DFT results

PET-OMat-S (machine-learned potential) predicts that Ba2MgAgAl4 (C2/m) (+0.8% uniaxial strain along [010]) has a volume of 28.7 A^3/atom.
r2SCAN predicts that CsK2RhO2 (No. 139) (ε_biax = +2% in the (001) plane) has a maximum atom-resolved spin moment of 1.397 Bohr magnetons, an energy relative to the unstrained structure of 2.591 meV atom⁻¹ and an avg. in-plane stress (+ = tension) of 0.984 GPa.